First-principles data

[DFT (PBE)] Si₇Ge in P4̄3m: transverse wave speed c_T in a polycrystalline solid = 4.763 km s⁻¹, elastic Debye temperature θ_D = 570.1 K
[DFT (PBEsol)] Sb₂GaAl₂As₅ in Cm: average volume per atom = 24.9 A^3/atom
[r²SCAN+rVV10] GeSb₂Se₂Te₂ in R3m, 2D sheet, 1 layer (remark: doubtful): EA = 4.68 eV
[PET-OMAD-S+D3(BJ) (machine-learned potential)] Y₂GeI₂ in C2/m: incompressibility = 32 GPa
[r2SCAN meta-GGA] Ta3MoO6 in R3: average volume per atom = 11.3 A^3/atom
[r²SCAN+D3(BJ)] In₂GaSb₃ in Cm, substitutional Cd impurity at the Ga site, 1 in 5 (remark: doubtful: it includes the strain energy of another functional's geometry): substitution energy = 0.46 eV
[DFT (PBE)] Cd₄SeTe₃(112̄0) surface in R3m, 6.9 Å film: E_vac − E_VBM = 5.37 eV
[PBE+D3(BJ)] Hf₂TiSe₆ in C2/m (remark: doubtful): electronic DOS in a window of about ±0.2 eV centered on the Fermi energy = 0.160 states/eV per atom
[r2SCAN meta-GGA] Mg₃CdS₄ in C2/m: crystal density = 3.560 g/cm3, average distance from each atom to its closest neighbor = 2.614 angstrom, mean separation ⟨d⟩ between cadmium and its 6 closest neighbors = 2.693 angstrom
[r2SCAN meta-GGA] PbSnSe₂Te in R3m, neutral vacant Pb site, 35-atom cell, from the pure elements (remark: doubtful: it includes the strain energy of another functional's geometry): formation energy = 2.37 eV
[SevenNet-0 (machine-learned potential)] Cs₂AgBi in Cmcm (remark: doubtful: it relaxed to a cell whose proportions differ from the given one's by over 8%): heat of formation = -0.35 eV atom⁻¹
[DFT (PBEsol)] Cu₂As in P4/nmm, neutral vacant As site, 24-atom cell, Cu-rich: formation energy = 1.54 eV